Computed values

1. MgNiO2 (space group R-3m), (11-20) surface, 9.0 Å film: MACE-MPA-0 (machine-learned potential) surface formation energy 1.92 J/m2
2. (110)-oriented cubic AuAlGa surface (space group F$\bar{4}$3m, #216), slab thickness = 10.6 Å: WC (remark: doubtful: it includes the strain energy of another functional's geometry) surface formation energy 1.12 J/m2
3. (110)-oriented cubic LaB$_{6}$ surface (space group Pm$\bar{3}$m, #221), slab thickness = 14.7 Å: PBE+D3 (remark: doubtful: it includes the strain energy of another functional's geometry) surface formation energy 3.11 J/m2
4. (010)-oriented orthorhombic WNbO$_{4}$ surface (space group Cmmm, #65), slab thickness = 14.1 Å: DFT (PBE) surface formation energy 1.00 J/m2
5. (100)-oriented orthorhombic ordered Ta$_{0.5}$Nb$_{0.5}$N surface (space group Imm2, #44), slab thickness = 7.3 Å: DFT-LDA surface formation energy 3.51 J/m2
6. (11$\bar{2}$0)-oriented trigonal AgCuCl$_{2}$ surface (space group P3m1, #156), slab thickness = 5.9 Å: DFT (PBE) surface formation energy -0.02 J/m2
7. (100)-oriented orthorhombic Y$_{2}$Ni$_{2}$Ge surface (space group Immm, #71), slab thickness = 6.1 Å: DFT (PBEsol) surface formation energy 1.53 J/m2
8. (110)-oriented chalcopyrite ZnGeP$_{2}$ surface (space group I$\bar{4}$2d, #122), slab thickness = 5.8 Å: PBE+D3(BJ) (remark: doubtful: it includes the strain energy of another functional's geometry) surface formation energy 1.02 J/m2
9. (11$\bar{2}$0)-oriented trigonal In$_{2}$AlP$_{3}$ surface (space group P3m1, #156), slab thickness = 8.1 Å: DFT (PBEsol) surface formation energy 0.73 J/m2
10. (10$\bar{1}$0)-oriented rhombohedral Hf$_{2}$CN surface (space group R$\bar{3}$m, #166), slab thickness = 3.7 Å: PET-OMAD-S (machine-learned potential) surface formation energy 3.04 J/m2
11. (110)-oriented orthorhombic TiTaSi$_{4}$ surface (space group F222, #22), slab thickness = 4.1 Å: DFT (PBEsol) surface formation energy 2.20 J/m2
12. (0001)-oriented trigonal CoCu$_{2}$ surface (space group P$\bar{3}$m1, #164), slab thickness = 19.0 Å: DFT (PBE) surface formation energy 1.42 J/m2
13. wurtzite InN (space group P63mc), (10-10) surface, 15.5 Å film: PET-OMat-S (machine-learned potential) surface formation energy 1.20 J/m2
14. (010)-oriented orthorhombic ordered Hf$_{0.5}$Ti$_{0.5}$C surface (space group Pmmn, #59), slab thickness = 9.1 Å: DFT (PBEsol) (remark: doubtful: it includes the strain energy of another functional's geometry) surface formation energy 1.98 J/m2
15. InAlAsSb (space group R3m), (11-20) surface, 3.9 Å film: PET-MAD-S 1.6 (machine-learned potential) surface formation energy 0.21 J/m2
16. InAl2P2As (space group P3m1), (11-20) surface, 8.0 Å film: revTPSS (remark: doubtful: it includes the strain energy of another functional's geometry) surface formation energy 0.63 J/m2
17. (100)-oriented monoclinic TaP$_{2}$ surface (space group C2/m, #12), slab thickness = 11.6 Å: DFT (PBEsol) surface formation energy 2.65 J/m2
18. (100)-oriented beta-GaAlO$_{3}$ surface (space group C2/m, #12), slab thickness = 17.9 Å: DFT (PBEsol) (remark: doubtful: it includes the strain energy of another functional's geometry) surface formation energy 0.59 J/m2
19. In2Ga (space group Fmmm), (010) surface, 7.2 Å film: DFT (PBEsol) surface formation energy 0.44 J/m2
20. (100)-oriented orthorhombic BaHfTe$_{3}$ surface (space group Pnma, #62), slab thickness = 16.1 Å: DFT (PBEsol) surface formation energy 0.43 J/m2
21. (001)-oriented tetragonal WSi$_{2}$ surface, slab thickness = 15.6 Å: DFT (PBE) (remark: doubtful: it includes the strain energy of another functional's geometry) surface formation energy 2.52 J/m2
22. CaMnO3 (space group Pnma), (100) surface, 10.6 Å film: LAK (remark: not the ground state; doubtful: it includes the strain energy of another functional's geometry) surface formation energy 1.30 J/m2
23. (100)-oriented monoclinic PdNiSi$_{2}$ surface (space group P2$_{1}$, #4), slab thickness = 9.0 Å: MACE-MPA-0 (machine-learned potential) surface formation energy 1.05 J/m2
24. (110)-oriented rock-salt YN surface, slab thickness = 5.2 Å: DFT (PBEsol) (remark: doubtful: it includes the strain energy of another functional's geometry) surface formation energy 2.68 J/m2